{"formula": "HCOO on Cl/Mo(321) at an Cl precoverage of 7.2 atoms/nm²", "case": "in-plane cell area 1.11 nm²", "xc": "rev-vdW-DF2", "shortest bond from adsorbate O to surface Mo [Å]": 2.11, "longest O-C bond length within the adsorbate [Å]": 1.27, "C-H bond length within the adsorbate [Å]": 1.10}